Compound; System; Functional; Remark; Result
reaction of H3PO4 with Al(OH)2(H2O)–PH2 (model compound for AlP) that cleaves the Al–P linkage in aqueous solution; 3 additional explicit water molecules, 1 M etchant, pathway in which the metal first binds the incoming group; LC-ωPBE-D3(BJ)/SMD//B3LYP-D4; "this method missed its lab check; includes the metal's uptake of water; the metal may hold too few waters"; "Gibbs energy of the reactant complex relative to the separated reactants (25 °C) -15.8 kJ/mol; Gibbs energy of the first intermediate relative to the separated reactants (with the bond whole and a new group other than water on the metal, 25 °C) -0.2 kJ/mol; Gibbs energy of the second intermediate relative to the separated reactants (with the bond whole and a new group other than water on the metal, 25 °C) -39.6 kJ/mol; Gibbs energy of the third transition state relative to the separated reactants (H transfer, 25 °C) -17.6 kJ/mol; Gibbs energy of the third intermediate relative to the separated reactants (with the bond whole and a new group other than water on the metal, 25 °C) -99.3 kJ/mol; Gibbs energy of the product complex relative to the separated reactants (25 °C) -116.7 kJ/mol"
NH4⁺-assisted cleavage by F⁻ of the Si–Ge bond in a SiH(GeH3)2-GeH3 cluster representing SiGe in water; 1 M pre-complexed etchant, +3 explicit H2O, associative route; ωB97M-V/SMD//B3LYP-D4; this method missed its lab check; "Gibbs energy of the reactant complex relative to the separated reactants (25 °C) 30.4 kJ/mol; Gibbs energy of the first intermediate relative to the separated reactants (adduct, 25 °C) 55.9 kJ/mol; Gibbs energy of the second intermediate relative to the separated reactants (with the bond broken and a new group on the center, 25 °C) 78.6 kJ/mol; Gibbs energy of the third transition state relative to the separated reactants (Si-O forms and H transfer, 25 °C) 93.2 kJ/mol; Gibbs energy of the product complex relative to the separated reactants (25 °C) -4.8 kJ/mol"
the aqueous oxidation of the Si-H bond of Si(GeH3)3-H (a cluster model of SiGe) by peracetic acid with HF; 3 further explicit waters, etchant at 1 mol/L, its parts already together, one-step oxidation; LC-ωPBE-D3(BJ)/SMD//B3LYP-D4; this method missed its lab check; "Gibbs energy of the reactant complex relative to the separated reactants (25 °C) 12.1 kJ/mol; Gibbs energy of the transition state relative to the separated reactants (Si-O forms, H-O forms, Si-H breaks, O-O breaks and 4 H transfers, 25 °C) 155.4 kJ/mol; Gibbs energy of the product complex relative to the separated reactants (25 °C) -389.2 kJ/mol"
the aqueous oxidation of the Si-As bond of SiF3-AsH2 (a cluster model of arsenic-doped silicon) by HO2⁻; 3 further explicit waters, etchant at 1 mol/L, multistep oxidation; PBE0-D3(BJ)/SMD//B3LYP-D4; this method missed its lab check; "Gibbs energy of the reactant complex relative to the separated reactants (25 °C) 24.4 kJ/mol; Gibbs energy of the intermediate relative to the separated reactants (adduct, 25 °C) -46.5 kJ/mol; Gibbs energy of the second transition state relative to the separated reactants (As-O forms, Si-As breaks, O-O breaks and H transfer, 25 °C) -17.5 kJ/mol; Gibbs energy of the product complex relative to the separated reactants (25 °C) -428.0 kJ/mol"
F⁻-mediated aqueous cleavage, with NH4⁺, of the Si-Si bond of Si(OH)2-Si on a cage edge, in a ten-atom silicon cluster model capped with H mimicking a (100) face; 1 M pre-complexed etchant, +3 explicit H2O, associative route; r2SCAN-D4/SMD//B3LYP-D4; this method missed its lab check; "Gibbs energy of the reactant complex relative to the separated reactants (25 °C) 3.1 kJ/mol; Gibbs energy of the first transition state relative to the separated reactants (Si-F forms, 25 °C) 35.2 kJ/mol; Gibbs energy of the first intermediate relative to the separated reactants (adduct, 25 °C) 21.9 kJ/mol; Gibbs energy of the second transition state relative to the separated reactants (Si-Si breaks, 25 °C) 28.4 kJ/mol; Gibbs energy of the second intermediate relative to the separated reactants (with the bond broken and a new group on the center, 25 °C) 10.7 kJ/mol; Gibbs energy of the third transition state relative to the separated reactants (H transfer, 25 °C) 9.2 kJ/mol"
HO2⁻ oxidation of the Si-Si bond in SiH3-SiH3, a cluster model of silicon, in water; with 1 more explicit water and 1 M etchant, oxidation over multiple steps; ωB97M-V/SMD//B3LYP-D4; "this method missed its lab check; with so few waters the separated reactants lie too high, so the etchant seems too reactive"; "Gibbs energy of the reactant complex relative to the separated reactants (25 °C) 26.5 kJ/mol; Gibbs energy of the intermediate relative to the separated reactants (with the bond whole, 25 °C) 9.8 kJ/mol; Gibbs energy of the second transition state relative to the separated reactants (Si-O forms, Si-Si breaks and O-O breaks, 25 °C) 37.7 kJ/mol; Gibbs energy of the product complex relative to the separated reactants (25 °C) -507.8 kJ/mol"
aqueous cleavage of the Si-H bond of Si-H at a corner of a ten-atom cage cut from silicon and capped with H, as on a (111) face (a cluster model of silicon) by F⁻ with NH4⁺; 1 M pre-complexed etchant, +3 explicit H2O, associative route; ωB97M-V/C-PCM//B3LYP-D4; this method missed its lab check; "Gibbs energy of the reactant complex relative to the separated reactants (25 °C) 40.9 kJ/mol; Gibbs energy of the intermediate relative to the separated reactants (adduct, 25 °C) 57.5 kJ/mol; Gibbs energy of the second transition state relative to the separated reactants (Si-H breaks and H transfer, 25 °C) 137.6 kJ/mol; Gibbs energy of the product complex relative to the separated reactants (25 °C) -6.9 kJ/mol"
the aqueous cleavage of the Si-O bond of SiF-O at a corner of the prism Si6O9, on the edge between its two triangles, whose other corners bear H (a cluster model of SiO2) by water (helped by H3PO4); 3 further explicit waters, etchant at 1 mol/L, associative path; ωB97M-V/C-PCM//B3LYP-D4; this method missed its lab check; "Gibbs energy of the reactant complex relative to the separated reactants (25 °C) 31.3 kJ/mol; Gibbs energy of the first transition state relative to the separated reactants (Si-O forms, 25 °C) 55.4 kJ/mol; Gibbs energy of the first intermediate relative to the separated reactants (adduct, 25 °C) 52.4 kJ/mol; Gibbs energy of the second transition state relative to the separated reactants (H transfer, 25 °C) 65.9 kJ/mol; Gibbs energy of the second intermediate relative to the separated reactants (adduct, 25 °C) 61.7 kJ/mol; Gibbs energy of the third transition state relative to the separated reactants (Si-O breaks and 2 H transfers, 25 °C) 71.3 kJ/mol"